DFT results

Within r2SCAN+rVV10, the reaction O-H* + MoO2Cl2 → O-MoO2Cl* + HCl at a full inhibitor layer of 1,3-dimethylimidazol-2-ylidene (bound by IMe + H* → C5H9N2*; 0.7 per nm²) on OH-terminated amorphous SiO$_{2}$ (4.1 OH nm⁻²) (1.45 nm² cell) (remark: one patch of a glass that a learned potential made; the slab has a lower form) is found to have a H–Cl distance of the forming or breaking bond in the activated complex of 1.46 Å, a min of the two reacting Mo-O distances at the TS of 1.99 Å, a longer of the two Mo-O distances involved in the reaction at the transition state of 2.46 Å, an O–H distance of the forming or breaking bond in the activated complex of 1.31 Å and a Mo–Cl distance of the forming or breaking bond in the activated complex of 3.13 Å.